[r2SCAN] Ca3Mg2Cu2P4 [P-3m1, trigonal]: vibrational free energy F_vib at T = 50 K = 39 meV/atom, vibrational free energy F_vib at T = 100 K = 37 meV/atom, vibrational free energy F_vib at T = 200 K = 23 meV/atom, vibrational free energy F_vib at T = 298 K = -1 meV/atom, vibrational free energy F_vib at T = 600 K = -116 meV/atom, vibrational free energy F_vib at T = 1000 K = -327 meV/atom
[r2SCAN] Ca2SnO4 [Pbam], at 300 K: lattice contribution to the thermal conductivity parallel to a = 8.7 W/mK, lattice thermal conductivity along the b axis = 8.7 W/mK, lattice thermal conductivity κl in the c direction = 17 W/mK
[r2SCAN] Rb2Si2O5 [C2/c, monoclinic]: isotropic average of the electronic dielectric tensor = 2.35
[r2SCAN + spin-orbit coupling] SrYCuTe2Se [Cmcm, orthorhombic] (remark: The undoped crystal's own electrons and holes change the coefficient by 10 μV/K or more up to 10¹⁸ per cm³ at 900 K, and the second set's often at heavier doping and lower temperature too. Those values hang on the gap, and on giving electrons and holes the same relaxation time. r2SCAN usually makes a gap too narrow. HSE06 gives these bands a gap of 1.10 eV): thermopower S (undoped, T = 600 K) = -61 μV/K, thermopower S (undoped, T = 900 K) = -69 μV/K
[PBEsol + spin-orbit coupling] Cu3Au-type MgPt3: electron-phonon interaction constant λel-ph = 0.49, percentage of the electron-phonon coupling constant λ from the three lowest branches = 33 %, superconducting transition temperature = 0.98 K, anisotropic superconducting transition temperature = 1.2 K, superconducting transition temperature from the McMillan formula = 1.1 K, superconducting transition temperature from the Allen–Dynes formula = 1.1 K
[r2SCAN] CdZnO2 [P3m1]: average vibrational frequency of the cadmium atoms = 124 cm^-1, average vibrational frequency of the zinc atoms = 170 cm^-1, average vibrational frequency of the oxygen atoms = 416 cm^-1
[r2SCAN] orthorhombic-I HfO2 [Pbca, orthorhombic]: hole polaron coupling constant α = 4.2, Frohlich parameter (electron) = 2.5
[HSE06 + spin-orbit coupling] cotunnite-type CaH2 [Pnma], electrons: thermoelectric power at 300 K and a carrier density of 1e+18 cm⁻³ = -567 μV/K, thermoelectric power at 300 K and a carrier density of 1e+19 cm⁻³ = -370 μV/K, thermoelectric power at 300 K and a carrier density of 1e+20 cm⁻³ = -183 μV/K, thermoelectric power at 300 K and a carrier density of 1e+21 cm⁻³ = -56 μV/K
[r2SCAN] Ba2BiAlS5 [Cmc2_1, orthorhombic]: na = 2.528, index of refraction for b-polarized light = 2.382, refractive index for light polarized along the c axis = 2.308
[r2SCAN + spin-orbit coupling] Mg(NO3)2·2H2O [P2_1/c, monoclinic], conduction-band electrons: peak thermoelectric power factor per relaxation time at 300 K = 8.5 ×10¹⁰ W/(m K² s), peak thermoelectric power factor per relaxation time at 600 K = 13 ×10¹⁰ W/(m K² s), peak thermoelectric power factor per relaxation time at 900 K = 13 ×10¹⁰ W/(m K² s)
[r2SCAN+rVV10] BaGaSb [P3m1]: one-dimensional rms displacement of Ba atoms at 0 K = 0.041 angstrom, one-dimensional rms displacement of Ga atoms at 0 K = 0.047 angstrom, one-dimensional rms displacement of Sb atoms at 0 K = 0.041 angstrom
[HSE06 + spin-orbit coupling] epsilon-Ag2V4O11 [C2/m], electrons: thermoelectric power at 600 K and a carrier density of 1e+18 cm⁻³ = -691 μV/K, thermoelectric power at 600 K and a carrier density of 1e+19 cm⁻³ = -493 μV/K, thermoelectric power at 600 K and a carrier density of 1e+20 cm⁻³ = -294 μV/K, thermoelectric power at 600 K and a carrier density of 1e+21 cm⁻³ = -97 μV/K